First-principles data

## Te<sub>2</sub>P<sub>2</sub>Se in R-3m
r2SCAN+D3(BJ) results
lowest zone-center optical phonon frequency (negative if imaginary): 60.60 cm⁻¹

## RbBa<sub>2</sub>SbO in P4/mmm
MS1 results
effective mass of electrons: 0.18 m_e